Q: What does hybrid DFT (HSE06) give for the silicon-nitrogen pair (Si_{Zr}–N_{O}) in monoclinic zirconia [P21/c, no. 14] (lowest-energy structure taken separately for each charge) (remark: the supercell may bias an open shell's anisotropy; not checked against measurements)?
A: The transition level above the valence band top at a hydrostatic volume change of +1.5% (+3/+2) is 2.152 eV, the transition level above the valence band top at -2% biaxial strain in the (001) plane (+3/+2) is 2.083 eV and the transition level above the valence band top at -1% strain under uniaxial stress along [100] (+3/+2) is 2.169 eV.